First-principles data

Calculations on Rb4I3BrF4 in #38 with AM05 (remark: doubtful: it includes the strain energy of another functional's geometry) yield an energy relative to the composition-weighted average of RbBrF and RbIF in their I4/mmm forms of -5.514 meV atom⁻¹.